First-principles data

Formula; Symmetry; Method; Result
CsAgAl2Cl8; P-3; r²SCAN+rVV10; occupied Cl 3p band centre relative to the VBM -2.41 eV
cesium indium phosphide (CsInP); No. 12; r²SCAN+rVV10; occupied P 3p band centre relative to the VBM -2.17 eV